In experiments on unstrained SrCu2O2 (I41/amd), the band gap is 3.3 eV (298 K). When SrCu2O2 (I41/amd) (+2% uniaxial strain along [001]) is calculated with optB86b-vdW, the computed VBM–CBM gap is 1.78 eV.
When Ta3W2Ru (P4/mmm) is calculated with r2SCAN, the formation energy is -0.25 eV per atom.
When YNbSi (P4/nmm) is calculated with r2SCAN, the average volume per atom is 20.8 Å3/atom.
We ran r2SCAN+SOC on La2LuAlS6 (R3) and found that its formation energy is -2.11 eV per atom.
When Sr2Co2GaGe (P4mm) is calculated with PBEsol, the minimum optical phonon frequency ω_min at the Γ point (imaginary modes negative) is 89.14 cm⁻¹.
When CoNiAl2 (Pmc2_1) is calculated with PBEsol, the K0 is 164 GPa.
When NbPtCu4 (F-43m) ((110) plane strained biaxially by +1.6%) is calculated with r2SCAN, the average volume per atom is 13.1 Å3/atom.
We ran HISS on La3ZrO (Pm-3m) and found that its average DOS within approximately ±0.2 eV of the Fermi level is 0.745 states/eV per atom.
When ScCo4Zn (F-43m) (+4.5% strain applied along the [111] axis) is calculated with r2SCAN+rVV10, the average volume per atom is 13.0 Å3/atom.
When ZnCd2S3 (P-3m1) is calculated with LDA, the average volume per atom is 18.1 Å3/atom.
We ran r2SCAN on SrHg2O3 (Immm) and found that its density ρ is 9.358 g/cc, its average distance from each atom to its closest neighbor is 2.328 Å, its lattice parameter a is 3.421 Å, its b-axis length is 4.636 Å, its cell parameter along the c axis is 12.01 Å and its ⟨dNN⟩ (Hg site, 5-fold coordination) is 2.355 Å.
When TiNbSi2As2 (P4mm) is calculated with SevenNet-0 (machine-learned potential), the formation energy is -0.65 eV per atom.